Within GGA-PBEsol, rhombohedral Fe₄NiO₈Zn (space group R3m, No. 160) (remark: doubtful: the cells may be in different spin or electronic states, so their differences needn't come from the stated change) is found to have a volume of 9.5 Å³ per atom.
Within r²SCAN, orthorhombic Cu₄NiPdSn₂ (space group Pmm2, No. 25) is found to have a density of states within about 0.2 eV of the Fermi level of 0.376 states/eV per atom.
hexagonal AlB₂ (space group P6/mmm, No. 191) was studied in GGA-PBE, where its volume equals 8.6 Å³ per atom.
Within r²SCAN, monoclinic N₄O₄SbTa₃ (space group Cm, No. 8) is found to have a density of 7.998 g/cm³, a mean distance to the nearest neighbour of 1.946 Å, a lattice constant a of 13.02 Å, a lattice constant b of 3.879 Å, a lattice constant c of 6.749 Å and a β of the conventional cell of 107.1 °.
trigonal HfN₃Zr₂ (space group P3̄m1, No. 164) was studied in revTPSS, where its density of states within about 0.4 eV of the Fermi level equals 0.322 states/eV per atom.
cubic Li₃NbS₄ (space group P4̄3m, No. 215) was studied in GGA-PBEsol, where its Poisson's ratio (Hill average) equals 0.261, its longitudinal speed of sound in a polycrystal equals 3.296 km/s, its transverse speed of sound in a polycrystal equals 1.876 km/s and its elastic Debye temperature equals 206.3 K.
Co3NiSi8 (space group Pm-3m) (at 4 GPa) was studied in GGA-PBE, where its volume equals 12.6 Å³ per atom.
rhombohedral BiLaO₆Ti₂ (space group R32, No. 155) was studied in MACE-MPA-0 (machine-learned potential), where its formation energy equals -2.77 eV per atom.